At the r2SCAN level, the Au_Si–H complex near the Si(001)/SiO2 interface (distance from interface 1 into the Si: 3.6 Å) (remark: one site in one model; not checked against measurements) shows a defect binding energy (positive if binding is favorable) relative to H_i placed 7.1 Å inside the Si, with the Fermi energy at the VBM of Si of 1.20 eV, a H binding energy referenced to an interstitial site 7.1 Å inside the Si (Fermi level at the center of the Si bandgap, positive if favorable) of 1.50 eV and an E_bind w.r.t. interstitial H lying 7.1 Å into the Si (ε_F = E_CBM of Si, positive if exothermic) of 1.26 eV.